HfSiO4 (space group I41md) | MACE-MPA-0 (machine-learned potential) (remark: doubtful: the cell and its end members may not have kept one structure) | energy relative to the composition-weighted average of SiO₂ and HfO₂ in their P42/mnm forms 150.4 meV per atom